- tantalum iron telluride (TaFeTe<sub>2</sub>) (P3m1), nanosheet, layer count 3: rVV10 DOS near E<sub>F</sub> (about ±0.2 eV) 0.497 states/eV per atom, near-E<sub>F</sub> spin polarization -65.11 %, largest local magnetic moment (spin contribution) 1.012 μ_B
- OSY (110) (Cmce), thickness t = 10.2 Å: PBEsol electron affinity χ 2.46 eV
- Ga4NP2Sb (P3m1), (11-20) surface, 9.5 Å film: BLYP (remark: doubtful: it includes the strain energy of another functional's geometry) surface energy -0.13 J m⁻²
- Ni<sub>3</sub>Zn intermetallic (Pm-3m): r2SCAN total magnetic moment per atom 0.36 Bohr magnetons per atom
- LiSSb (P2<sub>1</sub>/m), Bi<sub>S</sub> defect, site fraction 1/8: r2SCAN calculated ε(lowest unoccupied) − ε(highest occupied) 0.000 eV
- AsLaSbY (11-20) (R3m), thickness t = 4.3 Å: PBEsol surface energy 0.99 J m⁻²
- ordered In<sub>0.4</sub>Ga<sub>0.6</sub>P (Imm2): MACE-MPA-0+D3(BJ) (machine-learned potential) atomic volume 22.5 Å³/atom
- Sc3Ir3Ge2Si (P31m), neutral Ir vacancy, 27-atom cell: rMS-RPBEl DOS near E<sub>F</sub> (about ±0.4 eV) 0.401 states/eV per atom
- calcium palladium silver silicide (CaPdAgSi<sub>2</sub>) (I-4m2), (100) slab, thickness t = 4.2 Å: r2SCAN+D3(BJ) surface energy 1.31 J m⁻²
- barium cobalt oxide (BaCoO<sub>2</sub>) (P3<sub>1</sub>21), H<sub>i</sub><sup>0</sup> defect, 36-atom host supercell, chemical potentials taken from the elemental phases: r2SCAN (remark: doubtful) defect formation enthalpy ΔH<sub>f</sub> -0.01 eV
- FeCoPdNi intermetallic (P4mm), (110) slab, thickness t = 5.4 Å: vdW-DF-C09 (remark: doubtful: it includes the strain energy of another functional's geometry) surface energy 2.66 J m⁻²
- lanthanum copper selenide (La<sub>6</sub>CuSe<sub>5</sub>) (C2/m): PBEsol (remark: without LO-TO splitting) highest phonon wavenumber at q = 0 (without LO–TO splitting) 182 cm⁻¹